Computed values

Within HISS + transition-state theory with r2SCAN prefactors, interstitial H in amorphous In-Ga-Zn oxide (In:Ga:Zn = 1:4:1) (174-atom sample no. 3) (remark: a learned potential made the glass; the activation energy is too high, to judge by measurements) is found to have an activation energy of the defect's diffusivity at charge +1, 100 to 400 °C of 1.38 eV and a log10 of the diffusion prefactor in cm²/s (charge +1, 100 to 400 °C) of -1.5.